DFT results

PBE gives rhombohedral intermetallic Fe3Co2 (R-3m) a magnetic moment per atom of 2.25 μB per atom.

PBEsol gives the (110) surface of MgSc2Al (Fm-3m) (4.9 Å film) a surface energy of 1.38 J/m².

MACE-MPA-0 (machine-learned potential) gives the (10-10) surface plane of hexagonal intermetallic ScHf3 (P6_3/mmc) (d_slab = 11.1 Å) a surface energy of 1.50 J/m².

PBEsol predicts that the (100) surface plane of tetragonal NdMn2Si2 (neodymium manganese silicide) (I4/mmm) (d_slab = 3.9 Å) has a surface energy of 2.03 J/m².

PBE predicts that monoclinic AlB3Ga2P6 (Cm) (remark: doubtful) has an ε(0) of 11.3.

LDA gives monoclinic HfO6SiZr (P2) an atomic volume of 20.3 Å³/atom.

PBE+D3(BJ) gives the (11-20) surface plane of trigonal AsGa2N (P3m1) (d_slab = 7.3 Å) (remark: doubtful: it includes the strain energy of another functional's geometry) a surface energy of 0.31 J/m².

LDA predicts that the (110) surface plane of tetragonal HfZrC2 (hafnium zirconium carbide) (P4/mmm) (d_slab = 6.9 Å) has a density of states within about 0.2 eV of the Fermi energy of 0.205 states/eV per atom.

rigid-ion Morse (force field) predicts that the (0001) surface of ilmenite-type MgSnO3 (R-3) (9.3 Å film) has a surface energy of 0.99 J/m².

vdW-DF-cx predicts that a 2D form of hexagonal BAs (boron arsenide) (P6_3/mmc) (layer count 1) has an E_form of 0.55 eV/atom.

PBEsol gives the (110) surface plane of tetragonal MgWO4 (magnesium tungstate) (I4_1/amd) (d_slab = 7.1 Å) an EA of 3.40 eV.

PBE gives tetragonal V2CoNiGe2 (vanadium cobalt nickel germanide) (P-4m2) a theoretical E_gap of 0.00 eV.

PBEsol predicts that tetragonal NaAgAu2F8 (sodium silver gold fluoride) (I422) has a v_t (polycrystal) of 1.570 km/s and a θ_D from elastic constants of 216.2 K.

r2SCAN predicts that monoclinic AlAs2BiGa2InSb (Pm) (remark: doubtful: it includes the strain energy of another functional's geometry) has an excess enthalpy over a mechanical mixture of Pm Ga2AlInAs2Sb2 and Pm Ga2AlInAs2Bi2 of 5.461 meV per atom.

PBE+D3(BJ) predicts that Si substituting for Ga (site 3 of 4) in Ga4TeSe2S (P3m1) (1 in 16) has a theoretical maximum bandgap in the neighbourhood of the Fermi energy of 0.376 eV and a theoretical electronic gap between occupied and empty levels of 0.000 eV.

PBEsol predicts that Al4SbAs3 (P-43m) has a direction-averaged hole mass m_h (harmonic mean) of 0.196 m_0, a G_H of 36.03 GPa, a Hill Young's modulus E_H of 91.56 GPa, a maximum zone-centre phonon frequency ω_max of the modelled cell of 382.0 cm⁻¹ and an excess enthalpy over a mechanical mixture of F-43m AlAs and F-43m AlSb of 27.39 meV per atom.